We ran DFT-PBEsol on the (110) face of LiPtAl2 [No. 225] and found that its E_vac − E_F is 3.86 eV.
When ScHf4NbSi4 [No. 6] is calculated with DFT (r2SCAN), the compression modulus is 146 GPa.